amorphous indium-gallium oxide (3:1 In:Ga), O atom (bonded to 3 In; 2.71 Å from the defect) at an O vacancy (charge 0; the missing O was bonded to 4 In; nearest metals In at 1.9 Å, In at 2.1 Å, In at 2.3 Å, In at 3.0 Å and Ga at 3.2 Å) | HSE06 on r2SCAN geometries (remark: such values missed their lab check; a learned potential made the glass; it may ionize in a larger cell) | ¹⁷O NMR quadrupolar coupling parameter C_Q: 5.09 MHz
acid dissociation [NbO(C2H4NO2)(OH)2(H2O)] ⇌ [NbO(C2H4NO2)(OH)3]⁻ + H⁺ in water, ligand, in any protonation state: glycinate | DLPNO-CCSD(T)/CBS//B3LYP-D4 plus ωB97M-V/SMD solvation with no outer waters and a literature proton hydration energy (remark: the same calculation in ωB97M-V/SMD missed its lab check; the method's mean absolute error on like measurements is 4.4 log units) | pK_a at 25 °C: 9.8
P42/nmc tetragonal HfO2 containing 3.12% cerium on the metal sites, fully relaxed, single Hf31CeO64 SQS | r2SCAN+rVV10 | effective coordination number of cerium: 7.6 | mean bond length of cerium atoms: 2.286 Å | effective coordination number of hafnium: 6.6 | mean bond length of hafnium atoms: 2.140 Å | effective coordination number of oxygen: 3.3 | mean bond length of oxygen atoms: 2.144 Å
A-lanthanum oxide, complex of a hydrogen interstitial and a silicon-for-lanthanum substitution, lowest formation energy configuration for each q | HSE (remark: not checked against measurements) | algebraically smallest eigenvalue of P_ij, the elastic dipole tensor, in the -2 charge state with E_F at the valence-band edge (positive if the crystal expands): 3.6 eV | P_2 (principal elastic dipole components ordered P_1 ≤ P_2 ≤ P_3, positive = expansive), q = -2, E_F = E_VBM: 6.8 eV | P_max(q = -2, E_F = E_VBM), largest eigenvalue of the elastic dipole tensor (positive = expansion): 12.4 eV
anatase TiO2 co-doped with 1 Al on Ti and 1 Cl on O sites per 8 formula units, stress-free P1 structure, lowest-energy arrangement identified, parent anatase axes, a ≤ b | PBEsol on r2SCAN+rVV10 geometries (remark: not checked against measurements) | average titanium Born charge along a: 6.25 e | site-averaged b-axis Born effective charge of titanium: 5.53 e | mean Born effective charge Z*_cc of Ti: 5.45 e | average aluminum Born charge along a: 3.59 e | site-averaged b-axis Born effective charge of aluminum: 3.75 e | mean Born effective charge Z*_cc of Al: 3.50 e
bixbyite indium oxide, complex of a fluorine-for-oxygen substitution and a carbon-for-oxygen substitution, charge +1, atom: F with 4 In at 2.17 to 2.57 Å and 3 O at 2.73 to 2.80 Å, part of the defect | r²SCAN | ground-state Bader charge of F: -0.82 e
XeF2/RuAl(110), clean surface, coverage 1.00 per nm², reacted: split into Xe (on Ru), F (on Al) and F (on Al and Ru), 2 Xe-F bonds opened | rev-vdW-DF2 (remark: the same calculation in r2SCAN+rVV10 missed its lab check) | reactive chemisorption energy, gas-phase reference (negative = exothermic): -5.89 eV
gas-phase reaction YCp3 + HF → YCp2F + CpH | CCSD(T)//PBE0-D3(BJ) (remark: not checked against measurements) | reaction enthalpy at 298 K: -32.0 kJ/mol
amorphous mixed oxide of indium, gallium and zinc in the atomic proportions 1:1:2, In atom (bonded to 5 O; 3.79 Å from the defect) at an O vacancy holding one H (charge +1; as H on metal; the missing O was bonded to 1 Ga and 2 Zn; nearest metals Zn at 1.7 Å, Zn at 1.8 Å, Ga at 2.6 Å, Zn at 3.1 Å and Ga at 3.2 Å) | HSE06 on r2SCAN geometries (remark: such values missed their lab check, which had only other elements; a learned potential made the glass) | ¹¹⁵In quadrupole coupling C_Q (eQV_zz/h): -318 MHz
scandium trialuminide (Al3Sc) (Pm-3m), self-supporting film (orientation (111), thickness 1.89 nm), 8 atomic planes, ordered array of 3.5 N adatoms per nm² on the upper surface, at 300 K, current flow in the [10-1] direction | RPBE on rescaled r2SCAN geometries (remark: not checked against measurements) | ballistic Landauer conductance per unit width at μ − E_F = -0.2 eV: 10.0 G₀/nm | ballistic Landauer conductance per unit width at μ − E_F = -0.1 eV: 9.04 G₀/nm | ballistic Landauer conductance per unit width at μ − E_F = +0.1 eV: 7.60 G₀/nm | ballistic Landauer conductance per unit width at μ − E_F = +0.2 eV: 7.97 G₀/nm
bare amorphous InGaZnO4, C atom (bonded to 3 H and Si; one of 2 alike) of intact adsorbed SiMe2(NMe2)2, coverage 0.86 per nm² | r2SCAN+rVV10 (remark: one small patch, and a learned potential made the glass) | bond length d(C-H): 1.09 Å | bond length d(C-Si): 1.85 Å | height h above the top non-H atom of the adsorbate-free slab: 1.0 Å
fluorinated (-111) surface of monoclinic HfO2 with 18.3 F atoms per nm², C atom (in CH3Al; bonded to 3 H and Al) of reacted AlMe3 (split into CH3Al (on F) and C2H6 (with no bond to the surface)), surface coverage 0.76 nm⁻² | HSE06 ΔSCF on r2SCAN+rVV10 geometries (remark: not checked against measurements; the surface is metastable, as it has a lower form; other products may be lower) | C 1s XPS chemical shift vs. gas-phase Al(CH3)3 (its C bonded to 3 H and Al): 1.48 eV
aluminum phosphide (AlP) (F-43m), (111) CTB, rotation-type twin | r²SCAN | normal displacement across the fault (positive for expansion): 0.009 Å | electron potential-energy step across the fault, towards the cation face: 0.033 eV
the gas-phase dissociative ionization e⁻ + PH2(NHtBu) → PH(NHtBu) + H⁺ + 2 e⁻ | PBE0-D3(BJ)//ωB97X-D3(BJ) (remark: not checked against measurements) | 0 K thermochemical threshold energy: 16.67 eV
bare NiSi(010), in the setting Pnma, whose b is the shortest axis, Cl atom (bonded to Mo) of intact adsorbed MoOCl4, coverage 0.89 per nm² | r2SCAN on r2SCAN+rVV10 geometries (remark: the thin slab distorts; the surface is metastable, as it has a lower form; at best metastable, as a reacted form is lower; a charge-transfer final state, so the main line may lie higher) | Bader atomic charge q(Cl) in the core-hole final state, hole charge counted: 0.03 e | increase in the adsorbate's Bader electron population with the core hole (an overestimate of the charge transfer): 0.84
Cl transfer from adsorbed SiHCl3 to the Mo/Si-terminated tetragonal MoSi2(110) surface to give SiHCl2* and Cl* | rev-vdW-DF2 | transition-state Cl–Si bond length for the bond being broken: 3.35 Å | magnitude of the imaginary vibrational wavenumber at the saddle point, slab kept rigid: 16 cm-1 | net atomic Bader charges summed over the adsorbate in the transition state: -0.75 e | change in forward activation energy on including zero-point energy: -0.01 eV
bare TiN(100), reaction IMe → C5H7N2* + H* (by C-H scission, with the H going to the surface's N; IMe = 1,3-dimethylimidazol-2-ylidene), 1.16 nm² cell | RPBE//r2SCAN+rVV10 (remark: not checked against measurements) | ΔE_r for forming the adsorbed products from the non-interacting reactants: 0.65 eV
m-zirconia, rhenium-for-zirconium substitution, spin state with total moment 2 μB for defect charge +1 and 3 μB for defect charge 0 | HSE06 + one-dimensional multiphonon theory (remark: a lower electronic state was found; from an extrapolated curve; other routes probably dominate; near or past the s-wave limit, so it only shows fast capture; depends on where the coupling is taken; such values missed their lab check badly, and real capture can be far faster) | σ_n (direct multiphonon, 300 K, q = +1): 4.7e-15 cm² | σ_n (direct multiphonon, 150 K, q = +1): 5.5e-15 cm² | σ_n (direct multiphonon, 450 K, q = +1): 5e-15 cm² | C_n (300 K, direct multiphonon capture, defect charge q = +1 before capture): 3.2e-08 cm³/s | E_σ for electron capture near 300 K, initial charge state q = +1: 0.00 eV
Si0.5Ge0.5(100)-(2×1), with one H on each dimer atom, reaction Si-H* + SiH3(NiPr2) → Si-SiH3* + HNiPr2 (ligand exchange on a hydrogen-ended surface), 1.22 nm² cell | RPBE//r2SCAN+rVV10 (remark: not checked against measurements; one random arrangement of the alloy; the by-product is still bonded) | energy of the adsorbed products relative to the separated reactants, before desorption: 1.01 eV | ΔE_des of the gaseous product: -1.14 eV
the reaction HCO* → CO* + H* on Al/Rh-terminated RhAl(110) | harmonic transition-state theory on optB88-vdW//rev-vdW-DF2 (remark: the same calculation in rev-vdW-DF2 missed its lab check on barriers) | base-10 logarithm of the forward reaction rate constant in s⁻¹ at 200 °C: 6.2 | base-10 logarithm of the forward reaction rate constant in s⁻¹ at 300 °C: 7.4 | base-10 logarithm of the forward reaction rate constant in s⁻¹ at 400 °C: 8.3 | log10 k_b (s⁻¹ per site, unit coverages) at 300 °C: -2.6
N_O in amorphous In-Ga-Zn-O (In:Ga:Zn = 3:1:2), at an O site with original In–O bond lengths of 2.03, 2.05 and 2.08 Å | HISS (remark: a learned potential made the glass; not checked against measurements, and a related check on crystals missed; one site in one model) | charge-state transition level (+/-) under the CBM: 1.30 eV | charge-state transition level (+/-) referenced to the VBM: 1.81 eV
gas-phase ion-pair formation e⁻ + BCl2(NMe2) → BCl2⁺ + NMe2⁻ + e⁻ | B2GP-PLYP-D3(BJ)//ωB97X-D3(BJ) (remark: not checked against measurements) | 0 K thermochemical threshold energy: 12.18 eV
SiHF2(ads) → SiHF(ads) + F(ads) on Si-terminated Mo3Si(110) | r2SCAN+rVV10//rev-vdW-DF2 (remark: the same calculation in rev-vdW-DF2 missed its lab check) | intrinsic activation energy of the surface step, from the adsorbed reactant: 0.48 eV
single ruthenium atom substituted into the titanium lattice 2.2 Å beneath the (0001) face | RPBE on rescaled rev-vdW-DF2 geometries (remark: the same calculation in rev-vdW-DF2 missed its lab check on pure metals; magnetic, but relaxed without spin; run without spin, though it may be magnetic; a whole plane shifted sideways, so it may depend on the slab's size) | substitutional formation energy E_form (Ru supplied by solid ruthenium, Ti removed to solid titanium): -0.49 eV | solute segregation energy (zero at the corresponding site 4.5 Å deep, negative where this site is more stable): -0.05 eV
96° asymmetrical (1 1 -3)//(-1 2 0) grain boundary in TiSi2 (C54), cell axes named in order of increasing length, a, b, c | GGA-PBEsol (remark: not checked against measurements; a lower structure may exist) | grain boundary energy per unit area: 1.59 J/m^2
dissociation of adsorbed NH3 into adsorbed NH2 and H on Ir(211) | harmonic transition-state theory on rev-vdW-DF2 (remark: this method missed its lab check on barriers) | base-10 logarithm of the forward reaction rate constant in s⁻¹ at 200 °C: 4.3 | base-10 logarithm of the forward reaction rate constant in s⁻¹ at 300 °C: 5.8 | base-10 logarithm of the forward reaction rate constant in s⁻¹ at 400 °C: 6.8 | log10 k_b (s⁻¹ per site, unit coverages) at 300 °C: 0.1 | log10 of the reaction probability per gas-surface collision at 300 °C: 0.0
gaseous CH2tBu⁻, singlet, anion of: neopentyl radical | ωB97X-D3(BJ) | CH2 group charge (Hirshfeld): -0.61 e | Hirshfeld partial charge on the carbon bearing no hydrogen: -0.11 e | minimum Hirshfeld group charge q(CH3): -0.11 e | highest sum of Hirshfeld atomic charges within one CH3 group: -0.09 e
abstraction reaction ZrCl4 + SiH3 → ZrCl3 + SiH3Cl in the gas phase | transition-state theory with Eckart tunneling on CCSD(T)//ωB97X-D3(BJ) (remark: not checked against measurements; its basis overbinds saddles with such heavy atoms, so the barrier is probably too low) | log10 of the high-pressure-limit rate constant (cm³ molecule⁻¹ s⁻¹) at 100 °C: -16.3 | log10 of the high-pressure-limit rate constant (cm³ molecule⁻¹ s⁻¹) at 200 °C: -15.5 | log10 of the high-pressure-limit rate constant (cm³ molecule⁻¹ s⁻¹) at 300 °C: -14.9 | log10 of the high-pressure-limit rate constant (cm³ molecule⁻¹ s⁻¹) at 400 °C: -14.5
CH3 adsorbed on Ru/Si-terminated CsCl-type RuSi(110) | r2SCAN+rVV10//rev-vdW-DF2 (remark: the same calculation in rev-vdW-DF2 missed its lab check) | ΔE_ads (negative for stable adsorption): -1.68 eV | formation energy relative to CH4(g) and H2(g): 0.66 eV
gaseous IrCp⁻, quartet, anion of: (cyclopentadienyl)iridium | ωB97X-D3(BJ) | centre-to-ligand Ir–C distance: 2.260 Å
gas-phase reaction SiI(CH3)3 → C2H6 + SiICH3 | ωB97M-V//PBE0-D3(BJ) (remark: not checked against measurements) | reaction enthalpy at 298 K: 239.3 kJ/mol
ferroelectric Pca2_1 Hf0.5Zr0.5O2(001) film sandwiched between Cu(111) electrodes under short-circuit conditions, 8 cation layers thick, ordered alloy, fcc Cu strained to match the film, abrupt interfaces, single domain, polarization relative to cubic fluorite | PBEsol on r2SCAN+rVV10 geometries (remark: the same calculation in HSE06 missed its lab check) | E_C − E_F at the interface that the polarisation points away from: 1.75 eV | conduction-band offset from the electrode Fermi level (P toward the interface): 2.17 eV | hole Schottky barrier height with polarization pointing away from the interface: 2.30 eV | Schottky barrier for holes Φ_Bp (P toward the contact): 1.88 eV